Simulation summary

Q: What does DFT-r2SCAN give for Zr4Co7Ga6 (Im-3m)?
A: The average Bader charge of Zr is 1.57 e, the average Bader charge of Co is -0.54 e and the average Bader charge of Ga is -0.42 e.